| Compound | Space group | Functional | Magnetic moment [μ_B/atom] |
|---|---|---|---|
| orthorhombic CsPaS3 | Pnma, No. 62 | r2SCAN+rVV10 | 0.0 |
| hexagonal CsKPd | P63/mmc, No. 194 | r2SCAN meta-GGA | 0.0 |
| monoclinic Yb2ZrS4 | C2/m, No. 12 | r2SCAN meta-GGA | 0.0 |
| rhombohedral FeInO3 | R3m, No. 160 | r2SCAN meta-GGA | 0.0 |